Simulation summary

## Ca3Be4Si4 [I4/mmm, tetragonal]
DFT (r2SCAN) results
atomic volume: 16.8 Å^3/atom

## BiSBr [Pnma, orthorhombic]
PBE+D3 results
ρ: 5.93 g cm⁻³
observed: density 6.83 g/cm³ (298 K, X-ray)